DFT results

| formula | symmetry | case | functional | remark | result |
|---|---|---|---|---|---|
| single Mn atom adsorbed at the B step edge (triangular microfacet) of Ru(0001) | - | - | RPBE | the same calculation in r2SCAN+rVV10 missed its lab check on metal adatoms | adsorption energy at the step's foot, from the free atom (negative if bound) -3.432 eV |
| corundum (Al<sub>2</sub>O<sub>3</sub>) | - | N<sub>O</sub>-Y<sub>Al</sub>, most stable geometry for each charge state | HSE06 hybrid DFT | the supercell may bias an open shell's anisotropy; not checked against measurements | change in formation energy at a hydrostatic volume change of -1.5% (charge 0) 376 meV; change in formation energy at a hydrostatic volume change of +1.5% (charge 0) -368 meV; change in formation energy at -2% biaxial strain in the (001) plane (charge 0) 973 meV; change in formation energy at +2% biaxial strain in the (001) plane (charge 0) -933 meV; change in formation energy at -1% strain under uniaxial stress along [100] in the most favourable orientation (charge 0) 160 meV; change in formation energy at +1% strain under uniaxial stress along [100] in the most favourable orientation (charge 0) -175 meV |
| anatase TiO2 | I41/amd | Co on Ti's site, net spin 3 μB at charge +2 and 2 μB at charge +1, in a metastable form at charge +1 | HSE06 hybrid DFT | the same atoms are lower as another defect; the spin is unsure; the carrier changes its orbital on the way; the host also self-traps holes; from an extrapolated curve; such barriers missed their lab check, and real ones can be far lower | classical capture barrier from the configuration-coordinate curves (hole capture at charge +1) 0.00 eV |
| homogeneous gas reaction in which IrH(PF<sub>3</sub>)<sub>3</sub> oxidatively adds SiH<sub>4</sub> to afford IrH<sub>2</sub>(SiH<sub>3</sub>)(PF<sub>3</sub>)<sub>3</sub> | - | - | PBE0-D3(BJ)//ωB97X-D3(BJ) | the same calculation in ωB97M-V missed its lab check on transition metals' reaction enthalpies | reaction enthalpy at 298 K -158.6 kJ/mol |
| C on Si's site with added F near the interface of nitrided SiO2 on the polar faces of 4H-SiC | - | 0.7 Å into the 4H-SiC from interface 1 (4H-SiC Si face (0001), SiO<sub>2</sub> nitrided) | TASK | one site in one model; shallow levels aren't counted | stable charge with the Fermi level at the VBM of 4H-SiC 1 e; stable charge with the Fermi level at the CBM of 4H-SiC -1 e |
| a-InZnO (In:Zn = 1:5) | - | Zn atom (bonded to 4 O; 2.60 Å from the defect) at interstitial H (charge +1; as a hydroxyl; nearest metals Zn at 2.3 Å, Zn at 2.4 Å, Zn at 2.5 Å, Zn at 2.6 Å and Zn at 3.1 Å) | HSE06 on r2SCAN geometries | such values missed their lab check; a learned potential made the glass; the sign means little, as η is near 1 | quadrupole coupling C_Q of ⁶⁷Zn 13.0 MHz |
| clean m-HfO<sub>2</sub>(001) | - | O atom (bonded to C, and to 2 Hf of the surface) of intact adsorbed CoCp(CO)2, adsorbed at an areal density of 0.95/nm² | r2SCAN ΔSCF on r2SCAN+rVV10 geometries | not checked against measurements; the surface is metastable, as it has a lower form; a bond of the surface opens; less sure, as electrons probably drifted into a level that the hole pulls down | core-level O 1s binding-energy shift (relative to O bonded to C in gaseous CoCp(CO)2) -1.41 eV; final-state (screening) part of the O 1s shift (relative to O bonded to C in gaseous CoCp(CO)2) -1.40 eV |
| polar orthorhombic (Pca21) Hf0.5Zr0.5O2 with Y on 6.25% of the cation sites and H on 3.12% of the anion sites | - | stress-free, one quasi-random Hf15Zr15Y2O62H2 cell | r2SCAN meta-GGA | not checked against measurements | Hill bulk modulus 208 GPa; Hill shear modulus 106 GPa |
| Si3Ge (P-4m2) with Sn on 0.521% of the Si sites (1.9×10²⁰ cm⁻³) | - | ordered alloy, periodic array of neutral dopants, site beside 2 Si and 2 Ge, at the undoped r2SCAN lattice, site symmetry mm2, no spin-orbit coupling | TASK on r2SCAN geometries | not checked against measurements; another form is close in energy, and other methods may prefer it | dopant scattering potential for electrons (rms matrix element times cell volume, between states 0.40 Å⁻¹ apart and 0.20 eV from the band edge) 16 eV Å³ |
| interstitial hydrogen in amorphous indium germanium oxide (In:Ge = 5:1) | - | 155-atom model no. 6, E<sub>F</sub> = E<sub>CBM</sub>, chemical potential from ½H<sub>2</sub> | HSE06 (relaxed in HSE06) | a learned potential made the glass; the activation energy is too high, to judge by measurements on In-Ga-Zn oxides | lowest formation energy plus long-range migration barrier (charge +1) -0.18 eV |
| bare Cu(100) surface | - | ordered monolayer of the alcohol C18H38O (R-OH → RO* + ½ H2, R = octadecyl), packing density 4.51 molecules/nm², 2 per supercell | rev-vdW-DF2 | this kind of calculation missed its lab check; such tilts were far too large | mean tilt of the tails from the surface normal 37 degrees |
| β-Si<sub>3</sub>N<sub>4</sub>(0001) with 6.0 NH<sub>2</sub>/nm² and 6.0 NH/nm² | - | band of the torsion of NH2 bonded to Hf (2 modes per cell) at the reacting site after the step N-H* + N-Hf(NH2)3* → (N)2Hf(NH2)2* + NH3 (earlier: HfCl4 binds at N-H and loses Cl as HCl, then NH3 replaces the grafted group's Cl with NH2, releasing HCl (three times)), 1.5 nm² supercell | rev-vdW-DF2 | not checked against measurements; the product may have lower forms; less sure, as it couples to atoms that were held | infrared intensity (per cell, field normal to the surface) 0.8 km/mol |
| Zn-S bond breaking by H<sub>3</sub>PO<sub>4</sub>(aq) in ZnS modeled as a Zn(OH)(H<sub>2</sub>O)<sub>2</sub>-SH cluster | - | plus 3 explicit H2O, etchant conc. 1 M, route beginning with attachment of the incoming group to the metal | ωB97M-V/C-PCM//B3LYP-D4 | this method missed its lab check; includes the metal's uptake of water; the metal may hold too few waters | Gibbs energy of the reactant complex relative to the separated reactants (25 °C) -47.6 kJ/mol; Gibbs energy of the first transition state relative to the separated reactants (Zn-O forms, 25 °C) -34.8 kJ/mol; Gibbs energy of the intermediate relative to the separated reactants (with the bond whole and a new group other than water on the metal, 25 °C) -66.7 kJ/mol; Gibbs energy of the second transition state relative to the separated reactants (Zn-S breaks, 25 °C) -13.8 kJ/mol; Gibbs energy of the product complex relative to the separated reactants (25 °C) -17.5 kJ/mol |
| a shorted capacitor of polar (Pca21) Hf0.5Zr0.5O2 (001) between Si-ended CoSi2(001) electrodes | - | 8 cation planes thick, ordered alloy, fluorite-type CoSi2 strained to fit the film, abrupt single-domain model, polarization counted from cubic fluorite, with 1 O added for each outermost cation at its top interface, polarized away from the top interface, at the interface that the polarization points toward | r2SCAN+rVV10 | not checked against measurements; the electrode is strained by up to 5.1% | areal density of contacts from the film's O to the electrode's Si 7.6 per nm²; shortest length of contacts from the film's O to the electrode's Si 1.73 Å; mean length of contacts from the film's O to the electrode's Si 1.73 Å; areal density of contacts from the film's Hf to the electrode's Si 15.1 per nm²; shortest length of contacts from the film's Hf to the electrode's Si 2.82 Å; mean length of contacts from the film's Hf to the electrode's Si 2.96 Å |
| gas-phase protolysis Co(acac)2 + (CH3)3CNH2 → Co((CH3)3CNH)(acac) + Hacac | - | Hacac: acetylacetone (enol), acac: acetylacetonate | ωB97M-V//ωB97X-D3(BJ) | this method missed its lab check on transition metals' reaction enthalpies | reaction enthalpy at 298 K 151.3 kJ/mol; Gibbs energy of reaction at 100 °C and 1 bar 141.0 kJ/mol; Gibbs energy of reaction at 200 °C and 1 bar 138.8 kJ/mol; Gibbs energy of reaction at 300 °C and 1 bar 136.7 kJ/mol; Gibbs energy of reaction at 400 °C and 1 bar 134.6 kJ/mol |
| anatase TiO2 (I41/amd) with Ta on 3.12% of the Ti sites (9.1×10²⁰ cm⁻³) | - | periodic array of neutral dopants, at the undoped r2SCAN lattice, no spin-orbit coupling | r2SCAN meta-GGA | not checked against measurements | shift of the valence band edge on doping (aligned at the host's cores) -0.050 eV; spectral weight kept by the valence band edge 99 %; share of the valence band edge on Ta 0.1 %; shift of the conduction band edge on doping (aligned at the host's cores) 0.018 eV; spectral weight kept by the conduction band edge 99 %; share of the conduction band edge on Ta 1.3 % |